Computed values

Si(111) slab with H surface coverage of 11.7 atoms per square nanometre, built from the bare (2×2) surface with adatoms and rest atoms, surface unit cell of 1.53 nm² | r²SCAN+rVV10 (remark: a rebuilt layer, which a real surface needn't reach; from a provisional projection) | mean H-Si ICOHP (added H bonded to 1 Si): -5.98 eV | mean H-Si bond order ICOBI (added H bonded to 1 Si): 0.95